First-principles data

At the DFT (r2SCAN) level, Se substituting for Te (site 3 of 3) in Sc5SiTe5 in P-1 (1 in 15) shows a ΔE_sub of -0.8 eV.

According to PET-OMat-S (machine-learned potential), the (110) surface of Ni3Sn2Sb in Cmcm (17.7 Å film) has a surface energy per unit area of 1.1 J m⁻².